{"formula": "titanium sulfide TiS", "sg": "P6̄m2, hexagonal", "case": "(101̄1)-oriented surface", "xc": "r2SCAN", "surface formation energy [J m-2]": 1.57}
{"formula": "BAs (112̄4)", "sg": "P6₃mc, hexagonal", "xc": "r2SCAN", "remark": "may be polar", "surface formation energy [J m-2]": 1.64}
{"formula": "Li₄Ca₃Si₂N₆ (111)", "sg": "C2/m, monoclinic", "xc": "r2SCAN", "surface formation energy [J m-2]": 1.16}
{"formula": "Li₂SrSiO₄ (0001)", "sg": "P3₁21, trigonal", "xc": "r2SCAN", "surface formation energy [J m-2]": 1.19}
{"formula": "Ti-Ru-Be compound Ti₆Ru₇Be", "sg": "R3̄, rhombohedral", "case": "(404̄1)-oriented surface", "xc": "r2SCAN", "surface formation energy [J m-2]": 2.94}
{"formula": "zinc beryllium sulfide ZnBe₂S₃", "sg": "Cmc2₁, orthorhombic", "case": "(010)-oriented surface", "xc": "r2SCAN", "surface formation energy [J m-2]": 0.58}
{"formula": "Cd-Pb-Bi compound Cd₂Pb₃Bi", "sg": "I4₁/amd, tetragonal", "case": "(103)-oriented surface", "xc": "r2SCAN", "surface formation energy [J m-2]": 0.32}
{"formula": "HgSiS₃ (010)", "sg": "Pnma, orthorhombic", "xc": "r2SCAN", "surface formation energy [J m-2]": 0.36}
{"formula": "Ca-Ni-Zn compound CaNi₂Zn₃", "sg": "P6/mmm, hexagonal", "case": "(112̄1)-oriented surface, ISPIN = 1", "xc": "r2SCAN", "surface formation energy [J m-2]": 1.26}
{"formula": "Ca₂As₂O₇ (101)", "sg": "P4₁2₁2, tetragonal", "xc": "r2SCAN", "surface formation energy [J m-2]": 0.73}
{"formula": "MoAlGe", "sg": "F222", "case": "(311) surface", "xc": "r2SCAN", "surface formation energy [J m-2]": 1.87}
{"formula": "Fe2Pd5", "sg": "C2/c", "case": "(201) surface", "xc": "r2SCAN", "surface formation energy [J m-2]": 1.58}
{"formula": "Zn₃W₂TeO₁₂ (010)", "sg": "P2/c, monoclinic", "xc": "r2SCAN", "surface formation energy [J m-2]": 0.56}
{"formula": "barium bismuth oxide BaBi₂O₄", "sg": "C2/m, monoclinic", "case": "(100)-oriented surface", "xc": "r²SCAN+rVV10", "surface formation energy [J m-2]": 0.18}
{"formula": "ordered Sn₀.₂₅Ge₀.₂₅Si₀.₅ (105)", "sg": "I4̄2d, tetragonal", "xc": "r2SCAN", "remark": "may be polar", "surface formation energy [J m-2]": 1.20}
{"formula": "YCu3O4", "sg": "Pm-3n", "case": "(110) surface", "xc": "r2SCAN", "surface formation energy [J m-2]": 1.10}
{"formula": "Ni4Ga2Ge5", "sg": "R-3m", "case": "(01-18) surface, no spin", "xc": "PBEsol", "surface formation energy [J m-2]": 0.99}
{"formula": "LaBiMnO6", "sg": "P-31c", "case": "(2-1-12) surface", "xc": "r2SCAN", "remark": "may be polar", "surface formation energy [J m-2]": 0.95}
{"formula": "Ni3ZnGa2", "sg": "P6/mmm", "case": "(0001) surface, no spin", "xc": "r2SCAN", "surface formation energy [J m-2]": 1.61}
{"formula": "NaBaGeTaO₆ (100)", "sg": "F4̄3m, cubic", "xc": "r2SCAN", "remark": "may be polar", "surface formation energy [J m-2]": 1.16}
{"formula": "cesium neodymium selenide CsNdSe₂", "sg": "R3̄m, rhombohedral", "case": "(101̄7)-oriented surface", "xc": "r²SCAN+rVV10", "surface formation energy [J m-2]": 0.47}
{"formula": "VWCoNiB₂ (120)", "sg": "Pmn2₁, orthorhombic", "case": "ISPIN = 1", "xc": "r2SCAN", "surface formation energy [J m-2]": 3.20}
{"formula": "Na-Cd compound Na₂Cd", "sg": "P6₃/mmc, hexagonal", "case": "(202̄1)-oriented surface", "xc": "r²SCAN+rVV10", "surface formation energy [J m-2]": 0.23}
{"formula": "Cu2CdSiS4", "sg": "P-1", "case": "(001) surface", "xc": "r²SCAN+rVV10", "surface formation energy [J m-2]": 0.16}
{"formula": "Zr-Ir-Zn compound ZrIr₂Zn", "sg": "Cmcm, orthorhombic", "case": "(110)-oriented surface", "xc": "r2SCAN", "surface formation energy [J m-2]": 1.97}
{"formula": "Bi2Mg3O6(OH)4", "sg": "Cm", "case": "(021) surface", "xc": "r²SCAN+rVV10", "surface formation energy [J m-2]": 0.91}
{"formula": "Sr-Zn compound SrZn₁₁", "sg": "I4₁/amd, tetragonal", "case": "(211)-oriented surface", "xc": "r2SCAN", "surface formation energy [J m-2]": 1.12}
{"formula": "LuHO (211)", "sg": "F4̄3m, cubic", "xc": "r2SCAN", "surface formation energy [J m-2]": 1.42}
{"formula": "cadmium gold aluminum sulfide Cd₂AuAlS₄", "sg": "I4̄2m, tetragonal", "case": "(101)-oriented surface", "xc": "r2SCAN", "remark": "may be polar", "surface formation energy [J m-2]": 0.50}
{"formula": "barium magnesium nickel oxide BaMgNi₃O₈", "sg": "R3̄m, rhombohedral", "case": "(011̄2)-oriented surface, ISPIN = 1", "xc": "r²SCAN+U", "surface formation energy [J m-2]": 1.07}
{"formula": "Ga₃Te₂S (001)", "sg": "Cm, monoclinic", "xc": "r²SCAN+rVV10", "surface formation energy [J m-2]": 0.12}
{"formula": "copper vanadium sulfide CuV₄S₈", "sg": "F4̄3m, cubic", "case": "(210)-oriented surface", "xc": "r2SCAN", "surface formation energy [J m-2]": 0.42}